Computed values

Al$_{2}$AsSb (space group No. 160) by PET-OMat-S+D3(BJ) (machine-learned potential) => shear modulus (Hill average) 31.61 GPa, Young's modulus (Hill average) 80.88 GPa, elastic constant C11 107.8 GPa, elastic constant C12 38.74 GPa, elastic constant C13 34.18 GPa, elastic constant C33 120.4 GPa
Pb$_{4}$Se$_{3}$S (space group No. 221) by GGA-PBE => shear modulus (Hill average) 27.06 GPa, Young's modulus (Hill average) 68.24 GPa, elastic constant C11 114.5 GPa, elastic constant C12 14.15 GPa, elastic constant C44 17.43 GPa
TiMo2N3 (space group P63/mmc) by PET-OMat-S (machine-learned potential) => shear modulus (Hill average) 193.1 GPa, Young's modulus (Hill average) 480.5 GPa, energy relative to the P-3m1 order -0.553 meV/atom
rock-salt calcium telluride by DFT-LDA => shear modulus (Hill average) 27.26 GPa, Young's modulus (Hill average) 67.89 GPa, elastic constant C11 104.7 GPa, elastic constant C12 14.24 GPa, elastic constant C44 19.18 GPa
Pb$_{3}$C$_{2}$Ge (space group No. 156) by PET-OMAD-S (machine-learned potential) => shear modulus (Hill average) 19.09 GPa, Young's modulus (Hill average) 51.99 GPa, elastic constant C11 85.72 GPa, elastic constant C12 45.47 GPa, elastic constant C13 52.28 GPa, elastic constant C33 93.10 GPa
Sn$_{2}$SSe (space group No. 166), on the lattice of Pb2SSe by DFT-LDA => shear modulus (Hill average) 32.50 GPa, Young's modulus (Hill average) 79.79 GPa, elastic constant C11 89.80 GPa, elastic constant C12 22.98 GPa, elastic constant C13 33.96 GPa, elastic constant C33 77.63 GPa
TiMoCo$_{6}$ (space group No. 187) by SevenNet-l3i5 (machine-learned potential) => shear modulus (Hill average) 59.20 GPa, Young's modulus (Hill average) 162.4 GPa, elastic constant C11 289.2 GPa, elastic constant C12 192.6 GPa, elastic constant C13 148.2 GPa, elastic constant C33 349.5 GPa
titanium dioxide(B) (space group No. 12) by Buckingham (force field) => shear modulus (Hill average) 52.55 GPa, Young's modulus (Hill average) 143.9 GPa, Poisson's ratio (Hill average) 0.370, longitudinal speed of sound in a polycrystal 8.284 km/s, transverse speed of sound in a polycrystal 3.767 km/s, elastic Debye temperature 553.2 K; vs experiment: TiO2 (phase not stated): shear modulus = 112 GPa, Young's modulus = 282 GPa (ceramic, 298 K, extrapolated to zero porosity); TiO2 (rutile, P42/mnm): longitudinal speed of sound = 9.262 km/s (single crystal, 298 K, Hill average from single-crystal constants, ultrasonic pulse), transverse speed of sound = 5.4 km/s (average value); TiO2 (tetragonal): Poisson's ratio = 0.268 (polycrystal, 293 K), Debye temperature = 760 K (single crystal)